DFT results

HfSnSe4 in P-4m2, No. 115, external pressure of 0.5 GPa by PBEsol -> density of states within about 0.2 eV of the Fermi level 0.201 states/eV per atom
Ni3Cd3Te4 in Pm, No. 6 by PBE -> density of states within about 0.2 eV of the Fermi level 0.479 states/eV per atom
InGaSbCl in P3m1, No. 156, at the lattice parameters of InGaSbBr by PBE -> density of states within about 0.2 eV of the Fermi level 0.264 states/eV per atom
YRu3Si2 in P6/mmm, No. 191, ε_biax = -3% in the (10-10) plane by PBEsol (remark: doubtful) -> density of states within about 0.2 eV of the Fermi level 0.743 states/eV per atom
WReS2Te2 in P-6m2, No. 187, external pressure of 1 GPa by LDA (VWN) -> density of states within about 0.2 eV of the Fermi level 0.346 states/eV per atom
NbN in Fm-3m, No. 225 by r²SCAN+rVV10 -> density of states within about 0.2 eV of the Fermi level 0.455 states/eV per atom, mean Fermi velocity 8.639 10⁵ m/s
ScBN2 in Amm2 by r²SCAN+rVV10 -> density of states within about 0.2 eV of the Fermi level 0.052 states/eV per atom
ZnSiSe3, 2D sheet by revPBE -> density of states within about 0.2 eV of the Fermi level 0.244 states/eV per atom